DFT results

DD-RSH-CAM gives interstitial P in diamond cubic Si (Fd-3m) a nearest-neighbour P–Si distance, charge state 0 of 2.16 Å and a nearest-neighbour P–Si distance, charge state -1 of 2.12 Å.
HSE06 gives O-site P in zircon-type hafnium silicate a nearest-neighbour P–Si distance, charge state 0 of 2.03 Å, a P displacement from the ideal lattice site, charge state 0 of 0.13 Å, a nearest-neighbour P–Si distance, charge state -1 of 1.99 Å and a P displacement from the ideal lattice site, charge state -1 of 0.47 Å.
r²SCAN predicts that N-site P in β-silicon nitride (6h site, CN = 3 (Si), d_avg = 1.74 Å) has a nearest-neighbour P–Si distance, charge state +2 of 2.21 Å, a P displacement from the ideal lattice site, charge state +2 of 1.11 Å, a nearest-neighbour P–Si distance, charge state +1 of 2.09 Å, a P displacement from the ideal lattice site, charge state +1 of 0.21 Å, a nearest-neighbour P–Si distance, charge state 0 of 2.07 Å and a P displacement from the ideal lattice site, charge state 0 of 0.74 Å.